Crystal  Space group  Method  Remark  Formation enthalpy [eV/atom]
AgAuCs4Cu2  No. 25  MACE-MPA-0 (machine-learned potential)  -  0.09
Cd2Pb2S3Te  R3m  r²SCAN  -  -0.54
HgIn4SSb4  No. 160  optB88-vdW  doubtful: it includes the strain energy of another functional's geometry  -0.14
C6Y  No. 166  r2SCAN+SOC  -  -0.13
Mo2SSe2Te  P3m1  LDA  -  -0.49
AlTi2W  No. 131  r2SCAN-L  -  -0.15
Pt5Au  P4/mmm  HSE06  doubtful: it includes the strain energy of another functional's geometry  0.01
Cd4Mg3Se2Te5  R3m  r²SCAN  -  -0.84
FH3Lu4O4  No. 6  HSE06  -  -2.74
Ga2Al2In3P7  Imm2  LDA  doubtful: it includes the strain energy of another functional's geometry  -0.39
Hf3NbRu2Zn2  No. 107  PBEsol  -  -0.35
InAlPAs  P2221  r²SCAN  -  -0.52
Pt3S4Se2  C2/m  rVV10  -  -0.43
KAuTe2  P4/mbm  LDA  doubtful: it includes the strain energy of another functional's geometry  -0.46
CdSc2  No. 194  r2SCAN+rVV10  -  -0.25
Ag8HfSc  No. 83  WC  -  -0.15